First-principles data

When the complex formed by a fluorine-for-oxygen substitution and a calcium-for-hafnium substitution (FO–CaHf) in m-hafnium dioxide (charge -1, on the O site with 3 Hf at 2.04 to 2.14 Å, atom: F with 2 Hf at 2.09 to 2.21 Å, 1 Ca at 2.24 Å and 2 O at 2.47 to 2.62 Å, part of the defect) is calculated with DFT-r2SCAN, the ground-state Bader charge of F is -0.79 e.